Computed values

With r2SCAN + Landauer transport, we obtain for Cl at the symmetric (112̄4)[11̄00] tilt GB in Ru (hcp) (substituting for Ru, 1.55 solute atoms per nm²) (remark: this method missed its lab check on pure metals' clean boundaries; may not be converged) an additional specific resistance due to the solute of 0.036 fΩ m², an ASR (area-specific resistance) of 0.779 fΩ m², a 1 − T̄ (T̄ = mean electron transmission probability) of 57.9 % and a Landauer conductance per unit area of 0.7429 ×10¹⁵ S/m².
Calculations on N at the Σ3 (111)[11̄0] STGB in bcc W (interstitial, 2.87 solute atoms per nm²) with PBEsol + Landauer transport (remark: the same calculation in r2SCAN missed its lab check on pure metals' clean boundaries; the functionals differ widely on the added resistance; may not be converged) yield an additional specific resistance due to the solute of -0.22 fΩ m², an ASR (area-specific resistance) of 1.20 fΩ m², a 1 − T̄ (T̄ = mean electron transmission probability) of 52.6 % and a Landauer conductance per unit area of 0.4405 ×10¹⁵ S/m².
Calculations on Ni at the Σ5(001) twist GB in fcc Rh (substituting for Rh, 1.38 solute atoms per nm²) with LDA + Landauer transport (remark: the same calculation in r2SCAN missed its lab check on pure metals' clean boundaries; what a magnetic solute adds depends strongly on the functional; the functionals differ on the solute's moment; may not be converged; its magnetic state is unsure) yield an additional specific resistance due to the solute of 0.017 fΩ m², an ASR (area-specific resistance) of 0.437 fΩ m², a 1 − T̄ (T̄ = mean electron transmission probability) of 50.9 % and a Landauer conductance per unit area of 1.164 ×10¹⁵ S/m².
Calculations on titanium occupying aluminum sites at a Σ7 (321)/[1̄11] symmetrical tilt boundary in RuAl with the CsCl structure (3.0 solute atoms per nm²) with r2SCAN + Landauer transport (remark: this method missed its lab check on pure metals' clean boundaries; the solute hardly binds there; the solute's site lies off the boundary plane; may not be converged) yield an additional specific resistance due to the solute of 0.38 fΩ m², an ASR (area-specific resistance) of 1.50 fΩ m², a 1 − T̄ (T̄ = mean electron transmission probability) of 67.3 % and a Landauer conductance per unit area of 0.4477 ×10¹⁵ S/m².